At the WC level, PtPd3Fe4 in No. 139 (ferromagnetic) shows a density of states N(E) averaged over approximately E_F ± 0.4 eV of 0.708 states/eV per atom, a spin polarization around the Fermi energy of -52.41 % and a maximum atom-resolved spin moment of 2.933 μB.

According to GGA-PBEsol, BaMo2O5 in C2/m has a density of states N(E) averaged over approximately E_F ± 0.4 eV of 0.360 states/eV per atom.

According to GGA-PBEsol, 6H-BaRuO3 has a density of states N(E) averaged over approximately E_F ± 0.4 eV of 0.651 states/eV per atom.

At the PBEsol+SOC level, TiNiSi-type MnCoSi (+2% strain applied along the [010] axis) shows a density of states N(E) averaged over approximately E_F ± 0.4 eV of 0.608 states/eV per atom, a maximum atom-resolved spin moment of 3.001 μB and a maximum absolute local orbital moment of 0.030 μB. Experimentally, unstrained MnCoSi (TiNiSi type, Pnma) has an ordered moment of 3 μB (for Mn, approximate).

At the r²SCAN level, ZrRuCoGa in No. 131 shows a density of states N(E) averaged over approximately E_F ± 0.4 eV of 0.290 states/eV per atom.

According to BEEF-vdW, As8Te3 in No. 166 (-4.5% equibiaxial strain in (0001), other strain components zero) has a density of states N(E) averaged over approximately E_F ± 0.4 eV of 0.257 states/eV per atom.

At the r²SCAN level, CrPt2Cu in P4/mmm shows a density of states N(E) averaged over approximately E_F ± 0.4 eV of 0.523 states/eV per atom, a G_H of 99.15 GPa, an isotropic Young's modulus in the Voigt–Reuss–Hill (VRH) scheme of 255.9 GPa, a maximum atom-resolved spin moment of 2.940 μB, a Poisson's ratio (Hill) of 0.291 and a polycrystalline longitudinal elastic wave velocity v_l of 4.703 km s⁻¹.

According to r²SCAN, MgTiRh4Zn2 in No. 123 (P4/mmm-ordered, unlike-pair fraction 67%) has a density of states N(E) averaged over approximately E_F ± 0.4 eV of 0.385 states/eV per atom and an energy relative to the P4/mmm ordering with 100% unlike pairs of 3.051 meV atom⁻¹.

According to WC, Ca3Zn2Ga in P-3m1 (+1% biaxial strain in the (10-10) plane, other dimensions held) has a density of states N(E) averaged over approximately E_F ± 0.4 eV of 0.572 states/eV per atom.

According to r²SCAN, AlBNAs in No. 156 (constrained to the AlBNP lattice) has a density of states N(E) averaged over approximately E_F ± 0.4 eV of 0.182 states/eV per atom.

At the HSE level, Ni6HfGe4 in No. 187 shows a density of states N(E) averaged over approximately E_F ± 0.4 eV of 0.347 states/eV per atom.

According to GGA-PBEsol, TaMoSi2C4 in No. 156 has a density of states N(E) averaged over approximately E_F ± 0.4 eV of 0.415 states/eV per atom.

At the r²SCAN level, WTiSi2C4 in No. 156 (P3m1-ordered, unlike-pair fraction 30%) (remark: doubtful: the average over energy may be far from the value at the Fermi level itself, and can even change the other way) shows a density of states N(E) averaged over approximately E_F ± 0.4 eV of 0.304 states/eV per atom.

At the r²SCAN level, YMn3Ga9 in No. 12 (constrained to the YMn3Al9 lattice) shows a density of states N(E) averaged over approximately E_F ± 0.4 eV of 0.444 states/eV per atom, a spin polarization around the Fermi energy of -27.95 % and a maximum atom-resolved spin moment of 2.579 μB.

At the HSE03 level, Sc2Al3SiGe in No. 2 shows a density of states N(E) averaged over approximately E_F ± 0.4 eV of 0.263 states/eV per atom.

According to MVS, MoSn3S6Se2 in No. 12 (P = 3 GPa) has a density of states N(E) averaged over approximately E_F ± 0.4 eV of 0.473 states/eV per atom.